| compound | space group | theory | volume [Å³/atom] |
|---|---|---|---|
| MgZnHf2O6 | R3 | PBE | 11.8 |